Calculations on the F-F pair (F$_{\mathrm{O}}$–F$_{\mathrm{O}}$) in wurtzite BeO (charge -2) with DFT (r2SCAN) (remark: such values missed their lab check, which had only other elements; functionals differ on Be's initial-state shifts) yield an initial-state Be 1s binding-energy shift from the perfect crystal (one atom 2.9 Å from the defect's centre) of -0.77 eV, an initial-state Be 1s binding-energy shift from the perfect crystal (one atom 3.3 Å from the defect's centre) of -0.69 eV and an initial-state Be 1s binding-energy shift from the perfect crystal (one atom 3.5 Å from the defect's centre) of -2.03 eV.